{"formula": "Re2CrO8", "sg": "C2/m, no. 12", "xc": "r²SCAN+U+rVV10", "effective mass of conduction electrons along a direction inclined 4° to the reciprocal lattice vector a* [m_e]": 0.59, "me*[010] [m_e]": 1.2, "effective electron mass at 4° to the c direction [m_e]": 3.2}
{"formula": "UAg2TlCl8", "sg": "P-1, no. 2", "xc": "r²SCAN+U", "hole effective mass mh* at 22° from [010] [m_e]": 1.5, "hole effective mass at 17 degrees from the crystallographic a direction [m_e]": 6.5, "m* of holes at 11° from the normal to (001) [m_e]": 22}